First-principles data

crystal  space group  case  method  remark  change in fault energy per 1% of sites, estimated for a dilute random solid solution [mJ/m²]
Hf  P63/mmc  Cr on Hf's site at the I2 stacking fault on (0001)  DFT-r2SCAN  this method missed its lab check  -8.4